Zr5C4O (Immm) was studied in r²SCAN, where its DOS within ~0.2 eV of EF equals 0.196 states/eV per atom, its G_Hill equals 166.5 GPa, its Hill-averaged Young's modulus equals 400.5 GPa, its Poisson's ratio (Hill) equals 0.203, its aggregate compressional wave velocity VP equals 8.170 km s⁻¹ and its vt (polycrystal) equals 4.990 km s⁻¹.

orthorhombic Ti5Al (Cmmm, #65) (ε_biax = +1.6% in the (001) plane, all other strains zero) was studied in r²SCAN (remark: doubtful: the average over energy may be far from the value at the Fermi level itself, and can even change the other way), where its DOS within ~0.2 eV of EF equals 1.211 states/eV per atom.

ZrIr7 (Fm-3m) (-2% uniaxial strain along [110]) was studied in r²SCAN, where its DOS within ~0.2 eV of EF equals 0.685 states/eV per atom, its strain energy per atom equals 10.49 meV atom⁻¹ and its applied uniaxial stress (σ > 0 for tension) equals -11.54 GPa.

tetragonal ZnZr4In5 (P4/mmm, #123) was studied in DFT-LDA, where its DOS within ~0.2 eV of EF equals 0.628 states/eV per atom.

tetragonal VNi2Al (P4/mmm, #123) ((001) in-plane biaxial strain of +2%) was studied in r²SCAN+rVV10, where its DOS within ~0.2 eV of EF equals 0.903 states/eV per atom, its average vF equals 3.323 10⁵ m/s, its strain energy per atom equals 4.605 meV atom⁻¹ and its ⟨σ∥⟩ (tension positive) equals 3.472 GPa.

cubic YAgCuIn (F-43m, #216) was studied in DFT-LDA, where its DOS within ~0.2 eV of EF equals 0.331 states/eV per atom and its average vF equals 7.117 10⁵ m/s.

Within LDA (VWN), Ca2Zr2N5 (P4/mmm) (on the lattice of Ba2Zr2N5) is found to have a DOS within ~0.2 eV of EF of 0.599 states/eV per atom.

Within r²SCAN, tetragonal TiCr5Ga2 (P-4m2, #115) (+3% [100] uniaxial strain) is found to have a DOS within ~0.2 eV of EF of 0.699 states/eV per atom, a strain energy per atom of 9.639 meV atom⁻¹ and an applied uniaxial stress (σ > 0 for tension) of 8.649 GPa.

Heusler FeCo2In (Fm-3m) was studied in HISS, where its DOS within ~0.2 eV of EF equals 0.348 states/eV per atom, its spin polarization P close to the Fermi level equals -41.16 % and its largest on-site spin moment equals 3.443 μB.

rhombohedral In3Se4 (R-3m, #166) (-3.6% [1-100] uniaxial strain) was studied in HSE06+D3(BJ), where its DOS within ~0.2 eV of EF equals 0.149 states/eV per atom, its strain energy per atom equals 7.993 meV atom⁻¹ and its applied uniaxial stress (σ > 0 for tension) equals -3.043 GPa.

tetragonal TiCo5Al4 (P4/mmm, #123) (+2% [110] uniaxial strain) was studied in r²SCAN (remark: doubtful), where its DOS within ~0.2 eV of EF equals 0.336 states/eV per atom, its spin polarization P close to the Fermi level equals 36.54 % and its largest on-site spin moment equals 0.687 μB.

orthorhombic Ir5Au (Cmmm, #65) ((100) in-plane biaxial strain of -1%) was studied in GGA-PBEsol, where its DOS within ~0.2 eV of EF equals 1.245 states/eV per atom, its strain energy per atom equals 5.141 meV atom⁻¹ and its ⟨σ∥⟩ (tension positive) equals -5.613 GPa.

TaCd (Cmme) was studied in WC, where its DOS within ~0.2 eV of EF equals 0.515 states/eV per atom and its average vF equals 4.962 10⁵ m/s.

Within r²SCAN, tetragonal Mo4N3 (I4/mmm, #139) (at the lattice parameters of Ti4N3) is found to have a DOS within ~0.2 eV of EF of 0.852 states/eV per atom.

Within r²SCAN+rVV10, tetragonal Mn2FePtPd2 (P4mm, #99) (+3% [110] uniaxial strain) (remark: not the ground state) is found to have a DOS within ~0.2 eV of EF of 0.484 states/eV per atom, a spin polarization P close to the Fermi level of -54.08 %, a largest on-site spin moment of 4.137 μB, a strain energy per atom of 5.085 meV atom⁻¹ and an applied uniaxial stress (σ > 0 for tension) of 2.670 GPa.

cubic lead dioxide (Fm-3m, #225) was studied in r²SCAN+D3(BJ), where its DOS within ~0.2 eV of EF equals 0.254 states/eV per atom and its average vF equals 2.117 10⁵ m/s.